DFT (r2SCAN) gives an intermetallic Mg4RhCu(100) slab [No. 97] (6.3 Å thick) an E_surf of 1.35 J m⁻².

DFT-PBEsol gives Rb2GeBr2I2 [I4/mmm] (remark: without LO-TO splitting) a highest-frequency Γ mode without LO–TO splitting of 102 cm⁻¹.